DFT results

Task: estimate the transition-state theory on r²SCAN+rVV10 result for the reaction [C8H17O3P]H* + RuO4 → [C8H17O3P]RuO3(OH)* at a full inhibitor layer of octylphosphonic acid (bound by OctPO3H2 → PC8H18O3* + ½ H2; 5.0 per nm²) on TiN(100) (clean surface) (1.78 nm² cell, gas at 10 Pa) (remark: not checked against measurements; its electronic state is in doubt; with estimated vibrations).
Answer: log10(ν / s⁻¹) of the reaction out of the adsorbed state at 250 °C 13.2

Task: estimate the transition-state theory on r²SCAN+rVV10 result for the reaction HfCp2Me2 → HfC11H13* + CH3* (HfCp2Me2 = bis(cyclopentadienyl)dimethylhafnium) at a full inhibitor layer of 3-hexyne (bound by hexyne → C6H9* + ½ H2; 2.7 per nm²) on clean Cu(111) (1.48 nm² cell, gas at 10 Pa) (remark: not checked against measurements; a higher saddle may lie on the way; a surface atom is drawn up, over an unknown barrier; an unconfirmed saddle; with estimated vibrations).
Answer: log10(ν / s⁻¹) of the reaction out of the adsorbed state at 250 °C 12.0 and log10 of the forward rate constant from the adsorbed state (s⁻¹) at 250 °C -26.1

Q: What does transition-state theory on r²SCAN+rVV10 give for the reaction [C4H9S]* + HfI4 → I* + [C4H9S]HfI3 at a full inhibitor layer of butanethiol (bound by BuSH → C4H9S* + ½ H2; 6.1 per nm²), less one molecule per cell, on clean W(110) (1.48 nm² cell, gas at 10 Pa) (remark: not checked against measurements; from a constrained structure, not a true saddle; the reference layer relaxed to a lower form; the top may be a constrained point on the way into the layer; with estimated vibrations)?
A: The log10(ν / s⁻¹) of the reaction out of the adsorbed state at 250 °C is 12.5 and the log10 of the forward rate constant from the adsorbed state (s⁻¹) at 250 °C is -9.6.

Task: estimate the transition-state theory on r²SCAN+rVV10 result for the reaction [CH2O3S]H* + RuO4 → [CH2O3S]ORuO2(OH)* at a full inhibitor layer of methanesulfonic acid (bound by MeSO3H → CH3SO3* + ½ H2; 5.7 per nm²) on bare Ru(0001) (1.57 nm² cell, gas at 10 Pa) (remark: not checked against measurements; each molecule is taken to wait as the bound ion; the adsorbed precursor is ionized, so this holds only at about one per cell; with estimated vibrations).
Answer: log10(ν / s⁻¹) of the reaction out of the adsorbed state at 250 °C 10.9 and log10 of the forward rate constant from the adsorbed state (s⁻¹) at 250 °C -1.3